Calculated properties

According to r²SCAN, the vacancy–Mg complex (V(In)–Mg(In)) in bixbyite In2O3 (Ia-3) (on the In site with 6 O neighbours at a mean 2.18 Å and the In site with 6 O neighbours at a mean 2.19 Å, net spin 3 μB at charge +1 and 2 μB at charge 0) (remark: the same atoms are lower as another defect; such energies were too low in their lab check) has a vertical emission energy for radiative electron capture at charge state +1 of 0.98 eV.

At the PBEsol + Kubo-Greenwood level, randomly distributed Mn_Ru substitutional defects in hexagonal Ru (P6_3/mmc) (3.1 per 100 lattice sites, begun with parallel moments, atoms at rest, averaged over directions, two spin channels in parallel) (remark: the extrapolation to zero broadening is over 20% unsure; spin mixing could raise it; may be somewhat high, as the method gives the perfect crystal a resistivity too; functionals differ widely on it) shows a ρ0 of 0.90 μΩ·cm and a residual electrical resistivity normalized by defect concentration of 0.29 μΩ cm per % of sites.

According to r²SCAN, a Zn atom (bonded to 4 O; 3.50 Å from the defect) at an O vacancy (charge 0; the missing O was bonded to 3 In; nearest metals In at 1.9 Å, In at 1.9 Å, In at 2.3 Å, Zn at 3.5 Å and Zn at 3.5 Å) in amorphous oxide with a metal composition of In:Ga:Zn = 3:1:2 (remark: such values missed their lab check; a learned potential made the glass; the sign means little, as η is near 1) has a nuclear quadrupole coupling constant C_Q of ⁶⁷Zn of 21.0 MHz and an EFG asymmetry parameter η of 0.91.

According to r²SCAN, a substitutional Fe impurity at the Al site in monoclinic Al7BN8 (Cm) (an ordered alloy, on the 4b site with 4 N neighbours at a mean 1.90 Å) has a Bader charge on Fe for defect charge state q = +3 of 1.55 e, a Bader charge on Fe for defect charge state q = +1 of 1.52 e, a Bader charge on Fe for defect charge state q = 0 of 1.50 e, a Bader charge on Fe for defect charge state q = -1 of 1.15 e and a Bader charge on Fe for defect charge state q = -2 of 0.65 e.

At the r²SCAN+rVV10//rev-vdW-DF2 level, the reaction Co(iPr-dad)2* → Co(CH3CH(CH3)NCHCNCH(CH3)CH3)(iPr-dad)* + H* on Si-terminated CoSi2(111) precovered with 5.4 Cl per nm² (1.49 nm² cell, iPr-dad: 1,4-diisopropyl-1,4-diazabutadiene) (remark: the same calculation in rev-vdW-DF2 missed its lab check on clean surfaces' barriers; the barrier may be too high, as the path starts above the reactants' lowest state; any barrier to entering the layer is left out) shows an apparent activation barrier, referenced to the gas-phase reactant of -0.70 eV.

According to r²SCAN on r²SCAN+rVV10 geometries, a C atom (bonded to O and Co; one of 2 alike) of intact adsorbed CoCp(CO)2 on TiO2(101) (anatase, clean surface) (coverage 0.86 per nm²) has a ground-state Bader charge of C of 0.99 e and a spread of initial-state C 1s binding-energy shifts over like sites (maximum minus minimum) of 0.24 eV.

At the HSE06-D3(BJ)//r²SCAN+rVV10 level, the reaction O-H* + GeCl4 + MeNH2 → O-GeCl3* + MeNH2·HCl (first ligand exchange) on (101) surface of α-cristobalite SiO2 with 4.9 Q³ silanols per nm² (1.63 nm² cell) shows a calculated electronic gap of the thin slab model with its surface states prior to the reaction step of 7.75 eV, a top of the slab's occupied states referenced to vacuum before the step of -9.19 eV, an E_LUMO − E_vac of the slab before reaction of -1.44 eV, a calculated thin-slab band gap including surface states after the reaction and removal of any gaseous product of 6.17 eV, a highest occupied level of the slab relative to the vacuum level after the reaction and removal of any gaseous product of -8.94 eV and a position of the reacted slab's lowest empty electronic state relative to E_vac after release of any product gas of -2.77 eV.

At the LC-ωPBE-D3(BJ)/SMD//B3LYP-D4 with no outer waters level, the substitution of C5H8O2 for H2O in aqueous [Zr(C5H7O2)(OH)(H2O)4]²⁺ to form [Zr(C5H7O2)2(H2O)4]²⁺ (ligand, in any protonation state: acetylacetonate) (remark: not checked against measurements, and ωB97M-V/SMD's mean absolute error on binding constants is 9.3 log units) shows a decimal logarithm of the equilibrium constant K at 25 °C of 3.9.

At the ωB97M-V/SMD//B3LYP-D4 level, the aqueous cleavage of the Si-As bond of SiH2(OH)-AsH2 (a cluster model of arsenic-doped silicon) by NH2O⁻ (3 further explicit waters, etchant at 1 mol/L, associative path) (remark: this method missed its lab check; the change with temperature is unreliable) shows an overall free-energy barrier ΔG‡ (80 °C, largest climb from the reactants or any earlier minimum) of 35.5 kJ mol⁻¹ and a log₁₀(k_TST/s⁻¹) per bond (80 °C, [etchant] = 1 M) of 7.6.

According to ωB97M-V/C-PCM//B3LYP-D4, aqueous Si-N bond scission in SiF3-NHSiF3 (a cluster representing silicon nitride) by HF in the presence of H3O⁺ (3 further explicit waters, etchant at 1 mol/L, its parts already together, associative path) (remark: this method missed its lab check; rough, as its top isn't a saddle; ωB97M-V's Si-N barriers are far below those from measured etch rates) has an overall free-energy barrier ΔG‡ (25 °C, largest climb from the reactants or any earlier minimum) of 51.6 kJ mol⁻¹ and a log10 of the per-bond transition state theory rate in s⁻¹ at 25 °C with 1 M preformed etchant complex of 3.8.

According to binary-encounter-Bethe (BEB) theory on G0W0 levels//ωB97X-D3(BJ), gaseous Co(acac)(C4H6) (name: (acetylacetonato)(butadiene)cobalt) (remark: not checked against measurements; spin-contaminated) has a maximum total electron-impact ionization cross section of 30.5 Å² and an electron energy at the ionization cross section maximum of 82 eV.

At the level of a mean-field microkinetic model on r²SCAN+rVV10//rev-vdW-DF2 (worse than guessing on published processes), thermal ALD of Co on Co(0001) from Co[CH3C(NCH3)2]2, then (CH3)3CNH2 (doses: 10 Pa for 2 s then 100 Pa for 10 s, with 5 s purges, Me-amd: N,N'-dimethylacetamidinate) (remark: this model missed its lab check; the model has no sink for the precursor's carbon, so any that stays limits growth; the precursor may be bound too weakly, as this method favours another spin; saturation is unsure, as dense layers rebuild the surface; no growth of Co, with solid C favoured; that may be false, as this functional puts deposition too far uphill) shows a net Co loading per cycle at T = 100 °C of 0.0054 atoms/nm², a net Co loading per cycle at T = 200 °C of 0.00 atoms/nm², a net Co loading per cycle at T = 300 °C of 0.00 atoms/nm² and a net Co loading per cycle at T = 400 °C of 0.00 atoms/nm².